Computed values

- diamond-cubic germanium, substitutional As atom paired with a substitutional P atom, at the measured lattice, charge 0, atom: P with 3 Ge at 2.33 to 2.34 Å, part of the defect: HSE06 ΔSCF on r2SCAN geometries (remark: such values missed their lab check, which had only other elements; one k-point can split like atoms by about 0.3 eV) ΔE_B(P 2p) relative to P_Ge (q = +1) -1.51 eV
- 4H-SiC (P63mc), P on Si's site next to interstitial O, 4H polytype, charge -1, on the Si site with 4 C at 1.88 to 1.89 Å, atom: P with 1 O at 1.77 Å and 4 C at 1.88 to 1.92 Å, part of the defect: PBEsol ΔSCF on r2SCAN geometries (remark: such values missed their lab check, which had only other elements) ΔE_B(P 2p) relative to P_Si (q = +1) -0.91 eV
- cubic indium phosphide (F-43m, cubic), Cl on the P site, charge +2, atom: P with 4 In at 2.51 to 2.59 Å, 4.2 Å from the defect: PBEsol ΔSCF on r2SCAN geometries (remark: such values missed their lab check, which had only other elements; one k-point can split like atoms by about 0.3 eV) P 2p core-level binding energy shift from the defect-free crystal 0.53 eV
- wurtzite gallium nitride (P63mc, hexagonal), F on the N site paired with P on the N site, charge +2, atom: P with 4 Ga at 2.18 to 2.23 Å, part of the defect: HSE06 ΔSCF on r2SCAN geometries (remark: such values missed their lab check, which had only other elements) ΔE_B(P 2p) relative to P_Ga (q = +2) -5.29 eV
- Al2O3 on the In-terminated InP(001) surface, P atom (bonded to 4 In at 2.52 to 2.65 Å; 2.0 Å into the InP from the interface) in a stack: r2SCAN ΔSCF on HSE06 geometries (remark: atoms' shifts narrowly missed their lab check; one small model of the interface) E_B − ⟨E_B⟩ for P 2p (average taken inside the InP) -0.08 eV
- zinc-blende SiGe, P on the Ge site paired with interstitial H, an ordered alloy, charge 0, atom: P with 3 Si at 2.31 Å, part of the defect: HSE06 ΔSCF on r2SCAN geometries (remark: such values missed their lab check, which had only other elements; one k-point can split like atoms by about 0.3 eV) ΔE_B(P 2p) relative to P_Ge (q = +1) -1.21 eV
- quartz (silica) (P3221, trigonal), P on the Si site paired with an O self-interstitial, charge +1, atom: P with 4 O at 1.52 to 1.58 Å, part of the defect: r2SCAN ΔSCF (remark: such values missed their lab check, which had only other elements) ΔE_B(P 2p) relative to P_Si (q = +1) -0.17 eV, initial-state contribution to the P 2p core-level shift relative to substitutional P on the Si site in charge state +1 -0.07 eV, final-state contribution to the P 2p core-level shift relative to P on the Si site in charge state +1 -0.10 eV
- zinc-blende GaP (F-43m), interstitial P, charge -1, atom: P with 1 P at 2.12 Å and 2 Ga at 2.25 to 2.29 Å, part of the defect: r2SCAN ΔSCF (remark: such values missed their lab check, which had only other elements) P 2p core-level binding energy shift from the defect-free crystal -1.36 eV, P 2p initial-state CLS vs. defect-free bulk -1.33 eV, core-hole screening component of the phosphorus 2p XPS chemical shift vs. the defect-free crystal -0.03 eV
- pseudomorphic In0.5Ga0.5As/InP(001), P atom (bonded to 4 In at 2.55 to 2.56 Å; 2.3 Å into the InP from the interface) in a stack: HSE06 ΔSCF (remark: atoms' shifts narrowly missed their lab check; one small model of the interface; the alloy is an ordered stand-in) E_B − ⟨E_B⟩ for P 2p (average taken inside the InP) -0.01 eV
- 2H-WSe2 (P63/mmc), N on Se's site next to P on Se's site, 2H polytype, at the measured lattice, charge 0, atom: P with 3 W at 2.40 to 2.43 Å, part of the defect: PBEsol ΔSCF on r2SCAN geometries (remark: such values missed their lab check, which had only other elements) ΔE_B(P 2p) relative to P_Se (q = -1) 0.38 eV
- beta-silicon nitride (P63/m, hexagonal), O on the N site paired with P on the Si site, charge -2, on the N site with 3 Si at 1.73 Å, atom: P with 2 N at 1.79 to 1.80 Å and 1 Si at 2.22 Å, part of the defect: PBEsol ΔSCF on r2SCAN geometries (remark: such values missed their lab check, which had only other elements) ΔE_B(P 2p) relative to P_Si (q = +1) -6.13 eV
- pseudomorphic In0.5Ga0.5P/GaAs(001), P atom (bonded to 2 Ga at 2.38 to 2.39 Å and 2 In at 2.52 to 2.53 Å; 6.3 Å into the In0.5Ga0.5P from the interface) in a stack: PBEsol ΔSCF on HSE06 geometries (remark: atoms' shifts narrowly missed their lab check; one small model of the interface; the alloy is an ordered stand-in) E_B − ⟨E_B⟩ for P 2p (average taken inside the In0.5Ga0.5P) 0.00 eV, initial-state (IS) term of the P 2p core-level shift (CLS) with the mean line inside the In0.5Ga0.5P set to zero 0.00 eV, total minus initial-state P 2p core-level shift (both relative to the mean line inside the In0.5Ga0.5P) 0.00 eV